First-principles data

compound, symmetry, case, theory, remark, result, experimental value
W4Se5Te3, Cm, "Sb substituting for Se (site 4 of 5), 1 in 10", PBE+D3(BJ), -, cell length a 26.92 Å; lattice parameter b 3.383 Å; unit-cell parameter c 5.832 Å; mean distance between the dopant and its 3 nearest neighbours 2.728 Å; relative change in volume per atom 0.278 %, -
(001) rutile-type silicon(IV) oxide surface, -, thickness t = 5.4 Å, HSE06@PBE, -, VBM depth below vacuum 9.37 eV, SiO2 (amorphous): ionisation energy 9.4 eV
HfZrTiN3, Imm2, "(010) surface, 9.0 Å film", r2SCAN+rVV10, doubtful, electronic DOS in a window of about ±0.2 eV centered on the Fermi energy 0.441 states/eV per atom, -
(11-20) NbBiLi2O6 surface, #148, thickness t = 10.3 Å, HSE06@PBE, -, electron affinity 5.84 eV, -
BiPdRb2As, #38, -, DFT (PBE), -, formation enthalpy -0.43 eV per atom, -
(100) titanium monosilicide surface, #65, thickness t = 3.6 Å, DFT (PBEsol), -, WF 3.85 eV, -
Al6Cu2Mo2Ta, #8, "neutral V_{Al} center (next to 6 Al, 2 Cu, 3 Mo and 1 Ta), 33-atom host supercell", AM05, -, electronic DOS in a window of about ±0.4 eV centered on the Fermi energy 0.509 states/eV per atom, -
SnO2, P-3m1, "sheet, 2 layers", HSE06@PBE, -, electron affinity 5.84 eV, SnO2 (P42/mnm): electron affinity 4.8 eV